Computed values

Formula, Symmetry, Case, Functional, Result
SnAu3Sb2, I4/mmm, -, r²SCAN, a-axis lattice constant 4.008 Å; unit-cell parameter c 17.39 Å; density 11.33 g/cm³; mean NN distance 2.794 Å; shortest interatomic distance d_min 2.749 Å
TlP5, Pmc21, "Se substituting for P (site 4 of 8), 1 in 20", r²SCAN, energy of substitution 0.25 eV